Simulation summary

Formula	Symmetry	Functional	Remark	Result
ScAlO3	No. 167	DFT (r2SCAN)	without LO-TO splitting	highest zone-center phonon frequency 771 cm-1
Au4SnSb	No. 12	DFT-PBEsol	-	formation energy -0.02 eV/atom
Ga2Al2As3Bi	No. 42	PET-MAD-S 1.6 (machine-learned potential)	without LO-TO splitting	highest zone-center phonon frequency 352 cm-1
ZnCd3Te4	No. 156	DFT (r2SCAN)	without LO-TO splitting	highest zone-center phonon frequency 179 cm-1